Formula  Symmetry  Case  Theory  Remark  Computed band gap E_g [eV]  measured
BiAlF6  R-3  -  DD-r2SCANH  -  9.39  -
Na2Al2As3  P21/c  (010) biaxial strain, ε_∥ = +2.4%, ε_⊥ = 0  HISS  -  2.14  -
GaPbBi2  Fm-3m  in the GaSnBi2 lattice  HSE12s+SOC  -  0.00  -
ordered Ga0.2In0.8As0.4Sb0.6  I-4m2  -  DFT-HSE06  -  0.21  -
C12H14MnN4O14  P-1  -  PBE0-1/3  -  2.22  -
tetraiodosilane  I-43m  -  M06-2X  -  5.68  -
ordered Cd0.25Zn0.5Hg0.25S  I-4  -  DFT-HSE06  -  2.08  -
KAgPbSe2  P2/c  -  DFT-r2SCAN  -  1.82  -
Li3AgSc4Se8  P-3m1  on the lattice of Li3AgLu4Se8  AM05  -  0.94  -
CaMgOS  P63mc  -  TM  -  3.63  -
TeOCl4  I4/m  in the WOCl4 lattice  rev-vdW-DF2  -  0.71  -
Sr2UZnO6  Fm-3m  -  PBEsol0  -  4.35  -
CaTiF5  Immm  -  DFT-r2SCAN  not the ground state  1.00  -
Cs3O4F  I4/mmm  -  DFT-r2SCAN  -  0.00  -
Ag2CoAl3  P4/mmm  -  PBEsol+DMFT  -  0.00  -
SrCaAu2Ga2  P-3m1  -3% uniaxial strain along [0001]  OFR2  -  0.00  -
ordered PbMg0.5Zn1.5S3  Pm  in the Cd2MgZn3S6 lattice  GLLB-SC  -  2.44  -
Li5NBr2  Immm  (001) in-plane biaxial strain of +1.5%  DFT-r2SCAN  -  2.66  -
Cd5MgSTe5  Pmm2  -  DFT-HSE06  -  1.69  -
Ca2HfO4  I4/mmm  at 15 gigapascals  revPBE0  -  5.92  -
C2H8ClN5O  P-1  -  HSE06+D3(BJ)  -  5.87  -
Fe3Al  Fm-3m  +1% biaxial strain in the (111) plane  DFT-HSE06  -  0.00  unstrained Fe3Al (Fm-3m): band gap = 0 eV (metallic, no gap)
ZrAuAl  Pnma  -  DFT-PBEsol  -  0.00  -
VRh7  P-6m2  on the lattice of VCo7  DFT-PBEsol  -  0.00  -